Crystal  Space group  System  Theory  Result
cubic spinel ZnGa$_{2}$O$_{4}$  -  Ir$_\text{Zn}$, 1-in-4 replacement  DFT-PBEsol  theoretical widest gap near the Fermi level 1.171 eV; theoretical gap between filled and empty levels 0.000 eV
ZrNiAl-type GdPdAl  -  (10-10) surface, 6.2 Å thick  optPBE-vdW  net magnetic moment 2.34 μB/atom
CsCdInP2  C2/m  -  DFT-PBEsol  mean electron effective mass 0.16 m_e
CaMgBi  -  (100) surface slab, slab thickness of about 9 Å, indexed in the ordered cell, Ca atoms nearest the surface replaced with Ba  DFT-PBEsol  density of states within about 0.2 eV of the Fermi level 0.503 states/eV per atom
MgY$_{4}$Zn$_{2}$Al  #166  (10-10) surface, 7.3 Å thick  DFT-r2SCAN  density of states within about 0.2 eV of the Fermi level 0.995 states/eV per atom
WMo4S10  Cm  -  r²SCAN+D3(BJ)  lattice constant a 15.34 Å; lattice constant b 3.171 Å; lattice constant c 11.03 Å; density 5.502 g/cm³; mean distance to the nearest neighbour 2.399 Å; β of the conventional cell 92.72 °
Au$_{5}$Zn$_{4}$Ge  #123  (110) surface, 6.8 Å thick  DFT-PBEsol  theoretical band gap 0.00 eV
Ge4SSe3  -  B substituting for Ge (site 3 of 4) in a sheet, 1 in 16  DFT-PBEsol  theoretical gap between filled and empty levels 0.000 eV